Calculated properties

ωB97M-V/SMD//B3LYP-D4 with no outer waters predicts that the aqueous conversion of [Ni(H2O)6]³⁺ (octahedral, doublet) to [Ni(H2O)6]³⁺ (octahedral, quartet) (remark: not checked against measurements) has a standard Gibbs energy change at 25 °C of 32.8 kJ mol⁻¹.
a collision-limit estimate on ωB97M-V//PBE0-D3(BJ) predicts that the gas-phase reaction HfCl2(OH)2 → HfCl2(OH) + OH (remark: not checked against measurements) has a log₁₀ of the upper-bound high-pressure-limit rate coefficient in s⁻¹ at 200 °C of -43.2, a log₁₀ of the upper-bound high-pressure-limit rate coefficient in s⁻¹ at 300 °C of -32.7 and a log₁₀ of the upper-bound high-pressure-limit rate coefficient in s⁻¹ at 400 °C of -25.3.
ωB97M-V without VV10//ωB97X-D3(BJ) gives gaseous HfF3(OH) (name: trifluoro(hydroxo)hafnium) (remark: not checked against measurements) a mean static electronic polarisability of 5.82 Å³.
r2SCAN on r2SCAN+rVV10 geometries gives a Si atom (in Cl4HOSi2; bonded to O, Cl and Si, and to O of the surface) of the adsorbed product of the step O-Si(SiCl3)Cl2* + H2O → O-Si(SiCl3)Cl(OH)* + HCl (earlier: Si2Cl6 binds at O-H and loses Cl as HCl; SiCl3 = trichlorosilyl) on amorphous SiO2 with 4.1 OH per nm² (coverage 0.69 per nm²) (remark: one small patch, and a learned potential made the glass; the surface is metastable, as it has a lower form; the product may have lower forms) a ground-state QTAIM charge of Si of 2.61 e, an atoms-in-molecules (AIM) charge on Si with the core vacancy present and its charge counted of 1.95 e and a ΔN_Bader of the adsorbate (core-hole state minus ground state, overestimates charge transfer) of 0.21.
HSE06 on r2SCAN+rVV10 geometries gives polar orthorhombic (Pca21) HfO2 with Ce on 6.25% of the cation sites ((001) thin film, -2% epitaxial strain, one Hf30Ce2O64 SQS supercell, lowest unconstrained path found for ferroelectric switching of 32 f.u.) (remark: not checked against measurements; the path passes a structure below both polar states) a ferroelectric switching energy barrier of 38.4 meV per formula unit.
ωB97M-V//ωB97X-D3(BJ) gives the gas-phase dissociation BMe(NMe2)2 → B(NMe2)2 + CH3 (remark: not checked against measurements) a bond dissociation energy at 0 K of 4.37 eV.
LAK on r2SCAN geometries predicts that an O atom (bonded to 1 In and 2 Zn; 3.43 Å from the defect) at an O vacancy (charge +2; the missing O was bonded to 2 Ga and 1 Zn; nearest metals Ga at 2.1 Å, Zn at 2.4 Å, Zn at 3.1 Å, Ga at 3.2 Å and Zn at 3.5 Å) in amorphous In-Ga-Zn oxide (In:Ga:Zn = 1:1:2) (remark: such values missed their lab check; a learned potential made the glass) has a ¹⁷O quadrupole coupling constant (C_Q) of 3.77 MHz.
PBE0-D3(BJ)//ωB97X-D3(BJ) predicts that gaseous Al(iBu)3 (name: triisobutylaluminium (TIBA)) (remark: not checked against measurements; the ion is at best metastable) has an adiabatic electron affinity (AEA) of 0.16 eV and an anion vertical electron detachment energy (VEDE) of 0.93 eV.
B2GP-PLYP-D3(BJ)//ωB97X-D3(BJ) gives the gas-phase dissociative ionization e⁻ + MoO2(NEt2) → MoO(NEt2)⁺ (rearranged) + O + 2 e⁻ (remark: not checked against measurements) a thermodynamic energy threshold E_thr at 0 K of 13.47 eV.
rev-vdW-DF2 gives Ta(CH3C(CH2)CH3)(CH3)3Cl adsorbed on Al-terminated Al3Ta(110) a longest intra-adsorbate C-C bond length of 1.56 angstrom and a length of the Ta–Cl bond in the adsorbed state of 2.61 angstrom.
r²SCAN gives Cu on Ta's site in amorphous Ta50C25N25 (mean over sites) (remark: a learned potential made the glass) a q_Bader(Cu) of 0.19 e, a Cu Bader volume of 12.3 Å³, a magnetic moment on Cu of 0.0 Bohr magnetons and a nearest-neighbour distance from Cu of 2.02 angstrom.
r²SCAN predicts that Hf-site W in monoclinic hafnium oxide (total magnetic moment 0 μB for q = +2 and 1 μB for q = +1) (remark: such values missed their lab check) has a full width at half maximum of the emission band at 0 K for electron capture at charge +2 of 0.53 eV.
DLPNO-CCSD(T)/CBS//B3LYP-D4 plus ωB97M-V/SMD solvation gives the process CH3C(O)OOH + Ge(OH)(GeH3)3 → CH3COOH + Ge(OH)(GeH3)2(OGeH3) in the aqueous phase (1 mol dm⁻³ in pure water, undissociated forms, no explicit solvent) (remark: checked against only a few measurements) a reaction Gibbs energy Δ_rG at 25 °C of -369.4 kJ mol⁻¹.
DD-r2SCAN gives the O–vacancy complex (O_{N}–Vac_{N}) in sinoite (disilicon dinitride oxide) (minimum-energy configuration at every charge state) (remark: not checked against measurements) a minimum principal component of the elastic dipole tensor for q = 0 (positive = expansive) of -21.6 eV, a P_2 (q = 0), elastic dipole tensor eigenvalue with P_1 ≤ P_2 ≤ P_3 (positive for expansion) of 0.4 eV and a largest principal value of the elastic dipole tensor in charge state 0 (positive for lattice expansion) of 13.1 eV.
r²SCAN gives MgCu4Sn [F-43m] (relaxed using the r2SCAN functional) a ρ₀λ figure of merit in the constant-mean-free-path approximation of 23.2 ×10⁻¹⁶ Ω m².
HISS gives interstitial H near the interface of SiO2 on Si(111) (0.1 Å into the amorphous SiO2 from interface 2, bonded to 2 Si at charge +1, bonded to 1 Si at charge -1) (remark: one site in one model; the same calculation in HSE06 missed its lab check) an effective electron correlation energy, U_eff, of the defect in charge state 0 of 0.05 eV.
ωB97M-V//ωB97X-D3(BJ) gives the pre-reaction complex of the gas-phase ligand exchange Pt(CH2CHCH2)2 + Al(CH3)3 → Pt(CH2CHCH2)(CH3) + Al(CH2CHCH2)(CH3)2 (multiplicity = 1) (remark: not checked against measurements) a H − H(separated reactants) at 298 K of -48.7 kJ mol⁻¹.
scalar-relativistic CCSD(T) gives the isolated neutral B–Lu diatomic system (lowest state found, referenced to the free atoms) (remark: not checked against measurements) an E_int at R = 1.1 Å of 24.21 eV, an E_int at R = 1.2 Å of 15.15 eV, an E_int at R = 1.3 Å of 9.658 eV, an E_int at R = 1.4 Å of 6.157 eV, an E_int at R = 1.5 Å of 3.820 eV and an E_int at R = 1.6 Å of 2.244 eV.
PBEsol + transition-state theory with r2SCAN vibrations predicts that a single aluminum adatom on the aluminum-terminated (111) face of CsCl-structured RuAl (most stable bulk-truncated termination) (remark: the same calculation in r2SCAN missed its lab check on pure metals' adatoms; this ideal face wouldn't be stable in equilibrium; uses lower magnetic states in which it wasn't relaxed) has a log10 D_defect (cm²/s) at 300 °C of -10.3.
ωB97M-V//ωB97X-D3(BJ) predicts that gaseous TiCl2(NH3) (name: amminedichlorotitanium) (remark: not checked against measurements; a ground state's spin is unsure; spin-contaminated) has an adiabatic electron affinity (AEA) of 0.44 eV and an anion vertical electron detachment energy (VEDE) of 0.48 eV.
HSE gives the H–H complex (H_{i}–H_{i}) in hexagonal lanthanum oxide [P-3m1] (charge -1, spin 1/2, about C2 symmetry, nucleus: La with 7 O at 2.35 to 2.74 Å, 4.8 Å from the atom with the most spin, mean of 2 alike) (remark: this charge is never the stable one; the isotropic part lacks core polarization) an isotropic hyperfine constant a_iso of ¹³⁹La of 21.7 MHz and a lanthanum-139 axial hyperfine parameter b (with A∥ = a + 2b) of 3.47 MHz.
HSE06//r2SCAN+rVV10 predicts that the removal of one surface atom as CCl4(g) on 4H-SiC(0001), with one H on each top Si atom, after adsorbing 6.1 HCl per nm² (0.98 nm^2 surface supercell) (remark: not checked against measurements; a rebuilt layer, which a real surface needn't reach; an upper bound; on the hexagonally stacked one of this polytype's two terraces) has an E_rem, lowest value among the sites found, any ligands sourced from the surface of 7.26 eV.
PBEsol ΔSCF on r2SCAN+rVV10 geometries predicts that a C atom (bonded to 2 H and C, and to O of the surface) of intact adsorbed C2H4 on amorphous InGaZnO4 with 6.9 OH groups/nm² (coverage 0.86 × 10¹⁴ cm⁻²) (remark: not checked against measurements; one small patch, and a learned potential made the glass; the surface is metastable, as it has a lower form; a bond of the surface opens) has a C 1s core-electron binding energy shift (ΔCEBE) relative to C bound to 2 H and C in an isolated C2H4 molecule of 0.11 eV.
one-shot HSE06 on r2SCAN+rVV10 orbitals and geometries gives bulk anatase (I41/amd) TiO2 (remark: not checked against measurements; these methods wrongly put other TiO2 phases below rutile) an energy relative to bulk rutile (P42/mnm) of -90.5 meV per cation.
rev-vdW-DF2 predicts that SiCl3F adsorbed on Si-terminated NiSi2(111) has a ZPE change on adsorption of 0.02 eV, a net Bader charge of the adsorbate of -0.05 e, a work function change upon adsorption at one adsorbate per 1.15 nm² of 0.08 eV and a maximum harmonic vibrational wavenumber of the adsorbate of 899 cm⁻¹.
optB88-vdW//rev-vdW-DF2 predicts that CCC* dissociation into C2* and C* on the Co/Si-terminated CoSi(100) surface (remark: the same calculation in rev-vdW-DF2 missed its lab check) has an activation energy from the adsorbed reactant of 1.28 eV.
RPBE gives N2 on O-precovered Ir(111) (quarter monolayer, fcc hollows, 2×2 periodicity) (molecular adsorption, coverage 0.98 nm⁻²) (remark: not checked against measurements) an adsorption energy E_ads (negative = exothermic) of -0.24 eV.
r²SCAN predicts that H interstitial near the amorphous Al2O3/amorphous InGaZnO4 interface (d = 1.7 Å from interface 1 into a-InGaZnO4, bonding: 1 O (q = +1), 1 Ga + 1 In (q = -1)) (remark: one site in one model; shallow levels aren't counted) has a charge state stable throughout the band gap of amorphous InGaZnO4 of 1 e.
r2SCAN+rVV10 predicts that the band of the bend of OH bonded to two Al (mixed with the Al-O stretch of OH bonded to two Al; the 5th highest in wavenumber of 5 such; 2 modes per cell) at the reacting site after the step O-H* + MoCl5 → O-MoCl4* + HCl on hydroxylated α-Al2O3(0001) (15.3 bridging OH/nm²) (supercell cross-section 1.4 nm²) (remark: such values missed their lab check in r2SCAN+rVV10; the product may have lower forms; less sure, as it couples to atoms that were held) has a harmonic freq. (intensity-weighted avg.) of 712 cm⁻¹.
r2SCAN + Boltzmann transport with electron-phonon scattering predicts that PtHg [P4/mmm] (remark: this method missed its lab check on Hall coefficients for a constant mean free path) has a normal Hall coefficient at 295 K (low field along a, negative for n-type conduction) of -0.713 ×10⁻¹⁰ m³/C, a normal Hall coefficient at 295 K in a weak magnetic field parallel to c (negative for n-type conduction) of 0.646 ×10⁻¹⁰ m³/C, a direction-averaged ordinary low-field Hall coefficient R_H at 295 K (negative for electrons) of -0.260 ×10⁻¹⁰ m³/C and a lattice-scattering-limited Hall mobility at 295 K based on averages over directions of 5.8 cm²/Vs.
HISS + transition-state theory with a kT/h prefactor gives a Si dangling bond (backed by two N and one O) near the interface of Si4O5N2 on Si(001) (1.9 Å into the amorphous Si4O5N2 from interface 1, total charge 0, reaction: Si-H + H′2 → Si-H′ + HH′) (remark: one path at one site in one model; not checked against measurements) a log10(k_f/s⁻¹) with zero-point energy correction at 125 °C of -24.8, a log10(k_f/s⁻¹) with zero-point energy correction at 400 °C of -9.2, a log10(k_rev/s⁻¹) with zero-point energy correction at 125 °C of -25.4 and a log10(k_rev/s⁻¹) with zero-point energy correction at 400 °C of -9.5.
HSE06+D3(BJ)//r2SCAN+rVV10 gives supported Pt_4 cluster on bare β-phase Si3N4(0001) (adsorption only, no surface reaction) (remark: the same calculation in r2SCAN+rVV10 missed its lab check; the surface is metastable, as it has a lower form) an energy of the heaped or upright form less the flat-lying form of 1.01 eV.